| Compound | Space group | Case | Method | Remark | Result |
|---|---|---|---|---|---|
| lone S atom on free-standing monolayer h-BN with a four-atom defect hole consisting of one N site and its three neighbouring sites | - | - | HSE06-D3(BJ) on r2SCAN+rVV10 geometries | barely checked against measurements | binding energy (at its deepest site, against the free atom, positive if bound) 6.77 eV |
| an O vacancy with added NH near the interface of amorphous HfO2 on monolayer WSe2 | - | 2.0 Å into the amorphous HfO2 from interface 1 | HSE06+D3(BJ) | one site in one model; not checked against measurements | binding energy (positive if bound) relative to a free NH radical (charge 0 before and after) 7.51 eV |
| α-cristobalite SiO₂(101) with a single-silanol surface concentration of 4.9 × 10¹⁴ cm⁻² | - | reaction O-GaEt2* + N2O → O-GaEt(OEt)* + N2 (oxidant's insertion; following O-H* + GaEt3 → O-GaEt2* + C2H6; the grafted Ga is bonded to one O and one OH of the surface), 1.63 nm² cell | HSE06-D3(BJ)//r2SCAN+rVV10 with a ωB97M-V cluster correction | not checked against measurements | activation barrier (from the adsorbed state) 2.18 eV; transition-state energy (relative to the separated reactants) 1.94 eV; reverse barrier (from the adsorbed products) 5.80 eV; overall barrier (largest rise from any state to a later one, desorption included) 2.18 eV |
| a Ga vacancy with added H near the interface of SiO2 on the polar faces of GaN | - | 3.3 Å into the GaN from interface 1, the Ga face, (0001), of GaN against SiO2 | hybrid DFT (HSE06) | one site in one model; the defect moves or rebonds away from this site; an unsure charge correction; this method missed its lab check | transition level above valence band of GaN (+4/0) 0.45 eV |
| a-InGaO (In:Ga = 1:1) | - | Ga atom (neighbours O at 1.89, 1.90, 1.92 and 1.92 Å; H at 1.74 Å; nearest metal In at 2.97 Å; 1.74 Å from the defect) at interstitial H (charge -1; as H on metal; nearest metals Ga at 1.7 Å, In at 1.9 Å, Ga at 2.9 Å, Ga at 3.0 Å and In at 3.5 Å) | LAK on r2SCAN geometries | such values missed their lab check; a learned potential made the glass; usually not the lowest form at this charge | quadrupole coupling C_Q of ⁷¹Ga 9.9 MHz; field-gradient asymmetry η 0.37 |
| bare GaN(10-10) surface with no adsorbates | - | band of the symmetric C-H stretch of CH3 bonded to N (8 modes per cell) at the reacting site after the step Hf(NMe2)4 → Hf(NMe2)3* + NMe2*, 1.0 nm² cell | DFT (PBEsol) | not checked against measurements; the product may have lower forms; rough, from few k-points | infrared intensity (per cell, summed over both in-plane directions) 250 km/mol |
| amorphous In-Ga oxide (In:Ga = 2:1) | - | O atom (bonded to 3 In and 1 Ga; 3.24 Å from the defect) at interstitial H (charge -1; as a hydroxyl; nearest metals Ga at 2.3 Å, Ga at 2.4 Å, In at 2.6 Å, In at 2.8 Å and Ga at 3.0 Å) | HSE06 on r2SCAN geometries | such values missed their lab check; a learned potential made the glass; it may ionize in a larger cell; metals trap two of the electrons, and in HSE06 such forms are almost never as stable as charge +1; includes a lasting rearrangement of the glass | quadrupole coupling C_Q of ¹⁷O -1.50 MHz |
| a-GaZnO (Ga:Zn = 1:5) | - | O atom (neighbours Zn at 1.94 Å (which has 4 O), Zn at 1.97 Å (4 O), Zn at 1.98 Å (4 O), Zn at 2.05 Å (3 O); 2.85 Å from the defect) at an O vacancy (charge 0; the missing O was bonded to 4 Zn; nearest metals Zn at 1.3 Å, Zn at 1.7 Å, Zn at 1.8 Å, Zn at 2.9 Å and Zn at 3.5 Å) | HSE06 ΔSCF on r2SCAN geometries | not checked against measurements; a learned potential made the glass | core-level O 1s binding-energy shift (relative to its element's mean in the defect-free film) -0.48 eV |
| alpha-quartz germanium(IV) oxide | P3₁21, no. 152 | lanthanum in an interstitial position, in the lowest form on its migration path | hybrid DFT (HSE06) | a rival form or path lies close; depends on the cell's size; not checked against measurements | lowest principal value of the elastic dipole (positive if it expands the crystal) (charge +3, Fermi level at the valence band top) -1.2 eV; middle principal value of the elastic dipole (positive if it expands the crystal) (charge +3, Fermi level at the valence band top) 3.7 eV; highest principal value of the elastic dipole (positive if it expands the crystal) (charge +3, Fermi level at the valence band top) 9.6 eV |
| amorphous In-Zn oxide (In:Zn = 5:1) | - | O atom (bonded to 3 In and 1 Zn; 2.75 Å from the defect) at an O vacancy (charge +2; the missing O was bonded to 2 In and 1 Zn; nearest metals Zn at 2.3 Å, In at 2.3 Å, In at 2.5 Å, Zn at 3.0 Å and Zn at 3.1 Å) | LAK on r2SCAN geometries | such values missed their lab check; a learned potential made the glass | quadrupole coupling C_Q of ¹⁷O 2.38 MHz |
| interstitial Ti in porous organosilicate glass (SiCOH) (methyl:Si ratio 2:3) | - | charge +1, mean over cells | DFT (r2SCAN) | not checked against measurements; the glass is a bond-switching model; a lower path may be missing; an electronic state is unsure | barrier to migrate 10 Å from its lowest site 1.85 eV |
| transition state for gas-phase ligand exchange between RhF₆ and In(CH₃)₃ to give Rh(CH₃)F₅ and In(CH₃)₂F | - | quartet path, step 2 of 2 | ωB97X-D3(BJ) | - | Rh-F distance (bond that the reaction breaks) 2.45 Å; Rh-F Mayer bond order (bond that the reaction breaks) 0.21; In-C distance (bond that the reaction breaks) 4.67 Å; In-C Mayer bond order (bond that the reaction breaks) 0.00; Rh-C distance (bond that the reaction forms) 2.99 Å; Rh-C Mayer bond order (bond that the reaction forms) 0.20 |
| HfZrO₄ (hafnium zirconate) | Pc, no. 7 | germanium-on-hafnium substitution, net spin 0 μB at charge 0 and 1 μB at charge -1 | hybrid DFT (HSE06) | one charge is never the lowest (negative U); such values missed their lab check | relaxation energy (charge 0, from the geometry of charge -1) 1.84 eV |
| first TS of aqueous ClO⁻-mediated Si-Si bond oxidation in the silicon model cluster SiHF₂-SiH₃ | - | 3 further explicit waters, etchant at 1 mol/L, multistep oxidation; at this point: Si-O forms | B3LYP-D4/C-PCM | the vibrations don't confirm a saddle | Si-Si distance (bond to the leaving group) 2.336 Å; Si-O distance (forming bond) 2.518 Å; angle between the forming bond and the bond to the leaving group 78 degrees |
| aqueous conversion of [NbO(C2H3O2)(C2H4O2)(OH)2(H2O)] (distorted octahedral, singlet, ligand bound by 2 carboxyl O, protonated at carboxyl O) to [Nb(C2H3O2)2(OH)3] (pentagonal bipyramidal, singlet, ligand bound by 4 carboxyl O) | - | balanced by liquid water; ligand, in any protonation state: acetate | PBE0-D3(BJ)/SMD//B3LYP-D4 with no outer waters | not checked against measurements | standard Gibbs energy change at 25 °C 5.1 kJ/mol |
| bare Ta(110) surface | - | surface Ta atom (bonded to H and 10 Ta, and to Si and I of the adsorbate; 0.2 Å above the adsorbate-free surface's top heavy atom) beside reacted SiH2I2 (split into SiH (on Ta), H (on Ta) and 2 × I (on Ta)), coverage 0.81 per nm² | r2SCAN+rVV10 | other products may be lower | bond length Ta-H 2.03 Å; shortest bond length Ta-Ta 2.81 Å; longest bond length Ta-Ta 3.39 Å; bond length Ta-Si (to the adsorbate) 2.90 Å; bond length Ta-I (to the adsorbate) 3.02 Å |
| amorphous In-Ga-Zn oxide (In:Ga:Zn = 3:1:1) | - | O atom (bonded to 1 In, 1 Ga and 2 Zn; 2.54 Å from the defect) at interstitial H (charge +1; as a hydroxyl; nearest metals Ga at 2.4 Å, In at 2.6 Å, In at 2.7 Å, Zn at 2.8 Å and In at 3.0 Å) | DFT (r2SCAN) | not checked against measurements; a learned potential made the glass; without the cell's charged background, about 0.2 eV higher per unit of positive charge; with the core hole its sign may differ | initial-state O 1s binding-energy shift (relative to its element's mean in the defect-free film) 0.26 eV; initial-state O 1s binding-energy shift (relative to the same atom without the defect) 0.05 eV |
| SrO (strontium monoxide) | Fm-3m, no. 225 | (211) cleavage, cut between atomic planes 1.05 Å apart, with Sr and O outermost on both sides | DFT (r2SCAN) | not checked against measurements | rigid work of separation (both faces together, unrelaxed) 5.06 J/m²; peak traction (in rigid separation) 23.1 GPa; opening at the peak traction 0.87 Å; rigid work of separation per broken bond 1.29 eV |
| CH₂CHCC* dissociation to CHCHCC* + H* on the Ti₅Si₃(0001) surface exposing both Si and Ti | - | - | optB88-vdW//rev-vdW-DF2 | the same calculation in rev-vdW-DF2 missed its lab check; the program warned about an electronic state | activation barrier from the adsorbed reactant 1.14 eV |
| monoclinic HfO2 | P21/c | W on Hf's site next to a vacancy of O, charge 0, spin 1, on the O site with 4 Hf at a mean 2.20 Å, about C1 symmetry, nucleus: Hf with 6 O at 2.02 to 2.24 Å, 3.36 Å from the atom with the most spin | PBEsol on HSE06 geometries | - | net spin on the atom (in its Voronoi cell) 0.005 electrons |
| amorphous Ga-Zn oxide (Ga:Zn = 5:1) | - | Ga atom (neighbours O at 1.83, 1.88, 1.89 and 1.91 Å; nearest metal Ga at 3.00 Å; 2.52 Å from the defect) at an O vacancy (charge +2; the missing O was bonded to 3 Ga; nearest metals Ga at 2.2 Å, Ga at 2.5 Å, Ga at 2.6 Å, Ga at 3.1 Å and Zn at 3.1 Å) | r2SCAN ΔSCF | not checked against measurements; a learned potential made the glass; without the cell's charged background, about 0.2 eV higher per unit of positive charge | core-level Ga 2p binding-energy shift (relative to its element's mean in the defect-free film) 0.65 eV |
| cubic scandium sesquioxide | - | complex formed by a magnesium-on-scandium substitution and a magnesium-on-scandium substitution, in its lowest form at each charge | hybrid DFT (HSE06) | not checked against measurements | lowest principal value of the elastic dipole (positive if it expands the crystal) (charge 0) -8.8 eV; middle principal value of the elastic dipole (positive if it expands the crystal) (charge 0) -1.0 eV; highest principal value of the elastic dipole (positive if it expands the crystal) (charge 0) 3.3 eV |
| CHC/Rh(100) | - | 1.16 nm² cell | rev-vdW-DF2 | - | mean formation energy per adsorbate (0.9 per nm², against CH4(g) and H2(g)) 1.78 eV; mean formation energy per adsorbate (3.4 per nm², against CH4(g) and H2(g)) 1.81 eV; mean formation energy per adsorbate (5.2 per nm², against CH4(g) and H2(g)) 1.88 eV; mean formation energy per adsorbate (6.9 per nm², against CH4(g) and H2(g)) 1.94 eV; mean formation energy per adsorbate (7.7 per nm², against CH4(g) and H2(g)) 2.24 eV; mean formation energy per adsorbate (8.6 per nm², against CH4(g) and H2(g)) 2.51 eV |
| WCl₅ over fluorinated β-Ga₂O₃(010) bearing F at 2.9 nm⁻² in terminal and 8.7 nm⁻² in bridging sites | - | coverage 0.73 per nm², reacted: split into WCl4 (on F and Ga) and Cl (on Ga), 1 W-Cl bond opened | ωB97M-V//r2SCAN+rVV10 | not checked against measurements; the surface is metastable, as it has a lower form; other products may be lower | reactive adsorption energy from the gas (negative if exothermic) -2.63 eV |